With rev-vdW-DF2, we obtain for Hf(HF)(NH)F(ads) → Hf(NH)F(ads) + HF(ads) on mixed-terminated (Hf/N) HfN(100) (remark: freeing the products takes more than this barrier; a reactant or product has no intact minimum) a d(Hf–F) at the transition state for the bond being cleaved of 3.45 angstrom, an abs(ν$_{imag}$) at the TS, rigid slab of 46 cm-1, a q$_{Bader}$(ads) at the TS of -0.64 e and a ZPE correction to E$_a$,fwd of 0.00 eV.